Computed values

compound & space group & case & method & remark & ω_max(Γ) [cm-1] \\
\hline
BiCrO3 (bismuth chromite) & R32 & uniaxial strain ε = -3% along [0001] & PET-OMat-S (machine-learned potential) & without LO-TO splitting & 593 \\